1. bare (111)-oriented aluminum surface, ordered monolayer of the phosphonic acid C12H24F3O3P (R-PO(OH)2 → RPO3H* + ½ H2, R = 12,12,12-trifluorododecyl), 4.15 molecules per square nanometre, with 2 in the computational cell: optB88-vdW on rev-vdW-DF2 geometries (remark: not checked against measurements; noisy by about 0.05 eV) bare-substrate work function 4.21 eV